## N,N'-diisopropylformamidine adsorbed on hydroxylated α-Al2O3(0001), with 15.3 bridging OH per nm², coverage 0.73 per nm², intact
r2SCAN+rVV10 results
total Bader charge summed over the adsorbate atoms, net of nuclear charge: 0.04 e
ΔE_vac on adsorption: -0.32 eV

## B* on Rh(111) with 13.9 pre-adsorbed F* per nm², 1.01 nm² cell
rev-vdW-DF2 results
q_Bader(ads): 0.57 e
ΔΦ (after minus before adsorption): -0.15 eV
wavenumber of the stiffest harmonic adsorbate mode: 564 cm^-1

## Ru(10-15) with adsorbed NH2
rev-vdW-DF2 results
q_Bader(ads): -0.34 e
ΔΦ_ads at an area of 1.35 nm² per adsorbate: -0.28 eV
wavenumber of the stiffest harmonic adsorbate mode: 3452 cm^-1

## Mo(110) with adsorbed CHC
rev-vdW-DF2 results
q_Bader(ads): -1.32 e
ΔΦ_ads at an area of 1.12 nm² per adsorbate: -0.08 eV
wavenumber of the stiffest harmonic adsorbate mode: 2951 cm^-1

## SiI2N(C(CH3)(NCH3))(CH3) adsorbed on Sc/Si-terminated ScSi(010) (axes c < a < b)
rev-vdW-DF2 results
remark: the program warned about an electronic state; some starts fell apart, so it may be short-lived
q_Bader(ads): -1.84 e
ΔΦ_ads at an area of 1.16 nm² per adsorbate: 0.48 eV
wavenumber of the stiffest harmonic adsorbate mode: 2995 cm^-1

## H2O adsorption on fluorinated monoclinic ZrO2(001), bridging F coverage 7.5 nm⁻², coverage 0.93 per nm², intact
r2SCAN+rVV10 results
total Bader charge summed over the adsorbate atoms, net of nuclear charge: 0.05 e
ΔE_vac on adsorption: -0.42 eV

## Si-terminated C49-TiSi2(021) slab (cell edges a < c < b) with adsorbed SiHI2
rev-vdW-DF2 results
remark: the surface itself rearranges; some starts fell apart, so it may be short-lived
q_Bader(ads): -0.71 e
ΔΦ_ads at an area of 1.36 nm² per adsorbate: -0.49 eV
wavenumber of the stiffest harmonic adsorbate mode: 2097 cm^-1

## hexafluorobutadiene adsorbed on hydroxylated monoclinic HfO2(-111), with 2.3 terminal OH and 2.3 bridging OH per nm², coverage 0.76 per nm², intact
r2SCAN+rVV10 results
remark: a bond of the surface opens
total Bader charge summed over the adsorbate atoms, net of nuclear charge: -0.15 e
ΔE_vac on adsorption: 0.56 eV

## CoCp(CO)2 adsorbed on α-quartz SiO2(0001) with 9.7 geminal silanols per nm², coverage 0.70 per nm², intact
r2SCAN+rVV10 results
total Bader charge summed over the adsorbate atoms, net of nuclear charge: 0.01 e
ΔE_vac on adsorption: -0.38 eV

## PH3 adsorbed at the bare (100) face of cubic TaN, distorted, coverage 0.65 per nm², intact
r2SCAN+rVV10 results
remark: the thin slab distorts; the surface is metastable, as it has a lower form
total Bader charge summed over the adsorbate atoms, net of nuclear charge: 0.03 e
change in surface work function due to the adsorbate: -0.36 eV

## N2 adsorbed on bare Si(100), with buckled dimers (p(2×2)), coverage 0.85 per nm², intact
r2SCAN+rVV10 results
total Bader charge summed over the adsorbate atoms, net of nuclear charge: -0.27 e
ΔE_vac on adsorption: -0.18 eV

## RuO4(ads) on clean Ir(111), coverage 0.98 per nm², intact
r2SCAN+rVV10 results
remark: at best metastable, as a reacted form is lower in r2SCAN+rVV10
total Bader charge summed over the adsorbate atoms, net of nuclear charge: -1.19 e
change in surface work function due to the adsorbate: 0.46 eV

## CH3CH2CH adsorbed on Si-terminated ZrSi2(021) (axes c < a < b)
rev-vdW-DF2 results
q_Bader(ads): -1.05 e
ΔΦ_ads at an area of 0.92 nm² per adsorbate: -0.25 eV
wavenumber of the stiffest harmonic adsorbate mode: 3001 cm^-1

## CF on bare NiSi(010), Miller indices referred to the Pnma cell with b as the short axis, coverage 0.89 per nm², intact
r2SCAN+rVV10 results
remark: the thin slab distorts; the surface is metastable, as it has a lower form; a bond of the surface opens
total Bader charge summed over the adsorbate atoms, net of nuclear charge: -1.61 e
change in surface work function due to the adsorbate: 0.33 eV
magnitude of the net Hirshfeld spin moment on the adsorbate: 0.00 μ_B

## Co(cyclo[C(CHCH3)CHCHCHCH]) adsorbed on Al/Co-terminated CoAl(110)
rev-vdW-DF2 results
remark: the program warned about an electronic state
q_Bader(ads): -1.10 e
ΔΦ_ads at an area of 0.91 nm² per adsorbate: -1.08 eV
wavenumber of the stiffest harmonic adsorbate mode: 3056 cm^-1

## CH3CH2CH adsorbed on the (110) facet of Mo3Si with Si as the terminating layer
rev-vdW-DF2 results
q_Bader(ads): -0.90 e
ΔΦ_ads at an area of 1.35 nm² per adsorbate: -0.11 eV
wavenumber of the stiffest harmonic adsorbate mode: 3004 cm^-1